First-principles data

formula	system	theory	remark	result
interstitial Tl in organosilicate glass (SiCOH) with a CH3/Si ratio of 2/3	mean over cells' lowest sites	r2SCAN meta-GGA	not checked against measurements; the glass is a bond-switching model	transition level ε(+/0) measured from the VBM 4.68 eV
gold adatom on a single layer of GaTe in vacuum, with no substrate	-	rev-vdW-DF2	the same atoms are lower as another defect; not checked against measurements	formation enthalpy of the neutral defect with respect to fcc Au 1.90 eV
single Au atom adsorbed on unsupported monolayer h-BN with an O-substituted B vacancy (3 rim sites occupied by O)	-	rev-vdW-DF2 on r²SCAN+rVV10 geometries	not checked against measurements	barrier to cross the sheet from its landing position 3.27 eV
C/Ti5Si3(0001) adlayer system with atomic C on the mixed Si/Ti termination	1.44 nm² cell	RPBE//rev-vdW-DF2	not checked against measurements; its magnetic state may differ from rev-vdW-DF2's	adsorbate formation energy averaged over the layer, 2.1 nm⁻², with chemical potentials set by CH4(g) and H2(g) -0.79 eV
an extra Mg atom in amorphous Ru50Ta50	relaxed from the largest voids, mean over sites	PBEsol on r²SCAN geometries	the same calculation in r2SCAN missed its lab check; a learned potential made the glass; other atoms move most in some hops; single hops understate the barrier to diffusion	lowest hopping barrier (single jump) 1.63 eV
free-electron attachment to gas-phase Si(NSi2H6) producing the atomic silicon anion and neutral NSi2H6	-	r²SCAN-D4//ωB97X-D3(BJ)	not checked against measurements	thermochemical threshold at 0 K 2.81 eV
single gas-phase pair of neutral Sr and Tl atoms	lowest electronic state found, relative to the separate atoms	scalar-relativistic r²SCAN	not checked against measurements; lacks spin-orbit coupling, which matters here	energy relative to the separated atoms at R = 1.8 Å 13.66 eV; energy relative to the separated atoms at R = 2 Å 6.684 eV; energy relative to the separated atoms at R = 2.2 Å 3.024 eV; energy relative to the separated atoms at R = 2.4 Å 1.101 eV; energy relative to the separated atoms at R = 2.6 Å 0.138 eV; energy relative to the separated atoms at R = 2.8 Å -0.277 eV
strontium-doped wurtzite ZnO (25% of cation sites)	stress-free, one quasi-random Zn36Sr12O48 cell	r²SCAN+rVV10	-	mean basal-plane Born effective charge of Zn (⊥ c) 2.05 e; mean Z*zz of Zn (z ∥ c) 2.07 e; mean basal-plane Born effective charge of Sr (⊥ c) 2.38 e; mean Z*zz of Sr (z ∥ c) 2.47 e; mean basal-plane Born effective charge of O (⊥ c) -2.13 e; mean Z*zz of O (z ∥ c) -2.17 e
α-cristobalite SiO2(101) with a single-silanol density of 4.9 nm⁻²	cell's unreacted O-H bonds (5, held in place) around the step O-HfCl3* + H2S → O-HfCl2(SH)* + HCl (earlier: HfCl4 binds at O-H and loses Cl as HCl), 1.6 nm² cell	PBEsol Born charges	not checked against measurements; the product may have lower forms; rough, from few k-points	post-reaction IR intensity summed over their stretching modes, with the field perpendicular to the surface 153 km/mol
aluminum nitride (AlN)	H_i–H_i pair, in its lowest form at each charge	r2SCAN meta-GGA	the pair may not be bound; not checked against measurements	transition level ε(2+/0) measured from the VBM 1.68 eV; shift per unit pressure of the (+2/0) defect level measured from the valence band edge, ET − EV -15 meV/GPa; d[EC − ε(+2/0)]/dP 57 meV/GPa
reaction of the silicon oxynitride model cluster Si(NHSiH3)2(OH)-OSiH3 with aqueous OH⁻ to break the Si–O bond	3 further explicit waters, etchant at 1 mol/L, associative path	ωB97M-V/C-PCM//B3LYP-D4	this method missed its lab check	relative Gibbs energy of the pre-reactive complex (25 °C, separated reactants as zero) -1.8 kJ/mol; first transition-state free energy referenced to the reactants at infinite separation (silicon–oxygen bond formation, 25 °C) 34.2 kJ/mol; relative Gibbs energy of the intermediate adduct (25 °C, separated reactants taken as zero) 1.0 kJ/mol; ΔG_TS2 relative to the free reactants (Si-O breaking, T = 25 °C) 31.1 kJ/mol; relative Gibbs energy of the post-reaction complex (25 °C, separated reactants as zero) -9.9 kJ/mol
an isolated pair of neutral Ne and Mn atoms	lowest electronic state found, relative to the separate atoms	scalar-relativistic MP2	not checked against measurements	energy relative to the separated atoms at R = 0.125 Å 12098.7 eV; energy relative to the separated atoms at R = 0.15 Å 8754.6 eV; energy relative to the separated atoms at R = 0.2 Å 4981.1 eV; energy relative to the separated atoms at R = 0.25 Å 3105.8 eV; energy relative to the separated atoms at R = 0.3 Å 2087.8 eV; energy relative to the separated atoms at R = 0.35 Å 1470.1 eV